{"formula": "monoclinic Ba3Bi2Se6(001) surface", "sg": "C2/m", "case": "terminated by a half layer of Se, with Bi beneath, from the bulk band edges", "xc": "r2SCAN+rVV10", "EA [eV]": 4.38}
{"formula": "monoclinic C6H8CdN10O4(001) surface", "sg": "C2/c", "case": "H-terminated, with H, C, a half layer of N, O, CNH, C, 2 N and H beneath, from the bulk band edges", "xc": "HSE06", "EA [eV]": 0.63}
{"formula": "Dy2O2(SO4)", "sg": "C2/c", "case": "(001) surface, ending in Dy over O, from the bulk band edges", "xc": "HSE06", "remark": "4f levels left out", "EA [eV]": -0.64}
{"formula": "CoCO3", "sg": "R-3c", "case": "(10-14) surface, ending in O over CoCO, from the bulk band edges", "xc": "HSE06", "EA [eV]": 3.12}
{"formula": "monoclinic NaInI4(001) surface", "sg": "P21/c", "case": "I-terminated, with I and Na beneath, from the bulk band edges", "xc": "r2SCAN+rVV10", "EA [eV]": 3.79}
{"formula": "Ag5SbS4", "sg": "Cmc21", "case": "(110) surface, ending in half a plane of Ag over half a plane of S, half a plane of S, half a plane of Ag and Ag, from the bulk band edges", "xc": "HSE06", "EA [eV]": 4.59}
{"formula": "monoclinic Gd2V2O7(001) surface", "sg": "C2", "case": "O-terminated, with V beneath, from the bulk band edges", "xc": "r2SCAN+U", "EA [eV]": 6.05}
{"formula": "cubic inverse perovskite Ca3GeO(100) surface", "case": "terminated by a half layer of Ca2O, with CaGe beneath, from the bulk band edges", "xc": "HSE06", "remark": "The ionisation energy lies outside the usual range, so it may be wrong", "EA [eV]": 1.05}
{"formula": "hexagonal InGaO3(0001) surface", "case": "terminated by a half layer of GaO, with O beneath, from the bulk band edges", "xc": "HSE06", "EA [eV]": 4.72}
{"formula": "NaSm3SiS7", "sg": "P63", "case": "(10-10) surface, ending in half a plane of Na over S, from the bulk band edges", "xc": "r2SCAN", "remark": "4f levels left out", "EA [eV]": 1.85}
{"formula": "rhombohedral Mg3WO6(01-12) surface", "sg": "R-3", "case": "MgO2-terminated, with Mg beneath, from the bulk band edges", "xc": "r2SCAN", "EA [eV]": 2.53}
{"formula": "monoclinic NaNd2IrO6(010) surface", "sg": "P21/c", "case": "O-terminated, with O beneath, from the bulk band edges", "xc": "HSE06", "remark": "4f levels left out", "EA [eV]": 4.08}
{"formula": "K2SnCl4·H2O", "sg": "Pnma", "case": "(001) surface, ending in half a plane of Cl over H (out of HO), Sn, O (out of HO), H, half a plane of Cl, 2 K, 2 Cl, 2 Cl, 2 K, 2 Cl, H, HO, Sn, Sn, HO, H, 2 Cl and 2 K, from the bulk band edges", "xc": "HSE06", "EA [eV]": 1.89}
{"formula": "tetragonal perovskite TiSnO3(100) surface", "sg": "P4mm", "case": "terminated by a half layer of SnO, with TiO2 beneath, from the bulk band edges", "xc": "HSE06", "EA [eV]": 2.82}
{"formula": "Ag2NiGaF7", "sg": "Imma", "case": "(011) surface, ending in F over 2 F, Ni2Ga (out of AgNi2Ga) and 2 F, from the bulk band edges", "xc": "HSE06", "EA [eV]": 4.10}
{"formula": "wurtzite BeO(10-10) surface", "case": "BeO-terminated, with BeO beneath, from the bulk band edges", "xc": "r2SCAN", "EA [eV]": -0.95, "expt.": "BeO (P63mc): electron affinity 1.5 eV"}